| compound | space group | method | K_0 [GPa] |
|---|---|---|---|
| monoclinic Ti₃AlO₆ | No. 13 | r2SCAN | 235 |